{"compound": "Zr3NbMg2C2", "space_group": "P3m1, No. 156", "method": "HSE12", "density of states within about 0.2 eV of the Fermi level [states/eV per atom]": 0.492}
{"compound": "Cu2Ag", "space_group": "C2/m", "method": "vdW-DF2", "density of states within about 0.2 eV of the Fermi level [states/eV per atom]": 0.279}
{"compound": "SnGe2SeTe2", "space_group": "P-3m1", "system": "+3% biaxial strain in the (11-20) plane", "method": "LDA", "density of states within about 0.2 eV of the Fermi level [states/eV per atom]": 0.032}
{"compound": "BaAu", "space_group": "Pm-3m", "method": "r2SCAN", "density of states within about 0.2 eV of the Fermi level [states/eV per atom]": 0.801, "mean Fermi velocity [10⁵ m/s]": 6.276, "energy relative to the Pnma structure [meV/atom]": 27.19}
{"compound": "Ta2W3Mo2", "space_group": "R-3m, No. 166", "method": "PBEsol", "density of states within about 0.2 eV of the Fermi level [states/eV per atom]": 0.416, "shear modulus (Hill average) [GPa]": 124.7, "Young's modulus (Hill average) [GPa]": 325.6, "elastic constant C11 [GPa]": 443.2, "elastic constant C12 [GPa]": 192.8, "elastic constant C13 [GPa]": 208.8}
{"compound": "TiPtAl2", "space_group": "P21/m", "method": "r2SCAN+rVV10", "density of states within about 0.2 eV of the Fermi level [states/eV per atom]": 0.478}
{"compound": "HfAgGe2", "space_group": "P4/nmm", "method": "AM05", "density of states within about 0.2 eV of the Fermi level [states/eV per atom]": 0.386}
{"compound": "TiTa2NiSi4", "space_group": "Pm, No. 6", "method": "HSE06", "density of states within about 0.2 eV of the Fermi level [states/eV per atom]": 0.223}